Simulation summary

the aqueous cleavage of the Ge-H bond of Ge(GeH3)3-H (a cluster model of germanium) by acid hydrolysis with H3O⁺, 3 further explicit waters, etchant at 1 mol/L, direct path with no adduct; PBE0-D3(BJ)/SMD//B3LYP-D4 (remark: this method missed its lab check); ΔG of the reactant complex vs. separated reactants (25 °C): 30.5 kJ mol⁻¹; ΔG_TS relative to the free reactants at 25 °C (Ge–O formed, Ge–H broken, 2 H transferred): 142.3 kJ mol⁻¹; Gibbs free energy change from the separated reactants to the product complex at 25 °C: 34.1 kJ mol⁻¹
ring cyclo[C(CH3)(SiCl3)CHCHCHCH] going to MeCp plus SiCl3, all adsorbed, on the Sc/Si-terminated ScSi(010) facet (axes c < a < b); optB88-vdW//rev-vdW-DF2 (remark: the same calculation in rev-vdW-DF2 missed its lab check; the path may rise further; the barrier may be far too high, as the path may not begin at the reactant's lowest pose; only an estimate, as no saddle converged); forward activation barrier from the adsorbed reactant: 0.25 eV; apparent activation energy relative to the gas-phase reactant: -1.38 eV
RhSi in Pnma, Cd in an interstitial position; RPBE on r2SCAN geometries (remark: not checked against measurements; it pushes an atom of Rh off its site); E_sol(Cd) vs. bulk Cd: 3.94 eV
shorted metal-insulator-metal capacitor with IrAl(110) electrodes and a wurtzite AlN(0001) dielectric, 8 cation planes thick, CsCl-type IrAl strained to fit the film, abrupt single-domain model, polarized from bottom to top, with one N vacancy in the outermost layer at the top interface, one per 83 Å², neutral cell, planes counted from the interface that the polarization points away from; r2SCAN+rVV10 (remark: not checked against measurements; the electrode is strained by up to 5.8%); out-of-plane polar cation–anion displacement δ_z in cation plane 7: 0.59 Å; out-of-plane polar cation–anion displacement δ_z in cation plane 8: 0.63 Å